intermetallic MgAuIn (P-62m), neutral antisite magnesium on the gold sublattice (Mg_Au) (next to 3 In and 6 Mg), cell size N_atoms = 27 by r2SCAN meta-GGA => mean outward shift of the defect site's first shell of neighbours 0.124 Å, largest shift of a host atom 0.351 Å
intermetallic Sc5Ir4In (P4/mmm) by DFT (PBEsol) => shear modulus (Hill average) 70.73 GPa, Young's modulus (Hill average) 179.1 GPa, elastic constant C11 249.7 GPa, elastic constant C12 62.22 GPa, elastic constant C13 83.59 GPa, elastic constant C33 194.6 GPa
Cd3 Mg2 S2 Se3 (Cm), (0 1 0) face, 4.2-Å-thick slab by HSE06 hybrid DFT => electron affinity 3.31 eV
Ga1 P1 Se2 Te2 (P1) by GW (G0W0 from PBE) => theoretical band gap 1.59 eV
gallium phosphide (GaP), gallium-site vanadium, 1/27 substitution by HSE06+SOC => net spin moment of the cell 2 μB, largest spin moment on one atom 1.905 μB, largest orbital moment on one atom, in size 0.032 μB
intermetallic Pd5Zn (P-62m), (10-10) face, 12.3-Å-thick slab by DFT-LDA => density of states within about 0.2 eV of the Fermi level 1.627 states/eV per atom
Ca2HgBr6 (C2/m), neutral Br interstitial, 27-atom cell by DFT-LDA => theoretical widest gap near the Fermi level 1.035 eV, theoretical gap between filled and empty levels 0.000 eV
intermetallic VPdNi6 (P4/mmm), neutral palladium vacancy defect (Va_Pd), 32-atom cell, μ_i = μ_i(pure element) by r2SCAN meta-GGA (remark: doubtful) => formation energy 1.21 eV
rhombohedral LaAlO3 (R-3c), As substituting for O, 1 in 24 by DFT (PBEsol) => lattice constant a 5.452 Å, lattice constant c 13.15 Å, mean distance from the doped site to its 2 nearest neighbours 2.241 Å, change in volume per atom 5.163 %
intermetallic ZrTi3PdAu (I4/mmm) by HSE06 hybrid DFT (remark: doubtful: it relaxed to a cell whose proportions differ from the given one's by over 8%) => density of states within about 0.4 eV of the Fermi level 0.471 states/eV per atom, energy of mixing from Zr4PdAu and Ti4PdAu in the P4/mmm structure 36.30 meV/atom
zinc indium sulfide (Zn2In2S5) (R3m), zinc-site silver (Ag_Zn) (site 1 of 2), 1/8 substitution by rVV10 (remark: doubtful: the moment doesn't fit the electron count, so bands are partly filled on this k-mesh) => net spin moment of the cell 0.553 μB, largest spin moment on one atom 0.108 μB
scandium nickel aluminum nitride (ScNiAlN) (P4/nmm) by MS-B86bl => density of states within about 0.2 eV of the Fermi level 0.374 states/eV per atom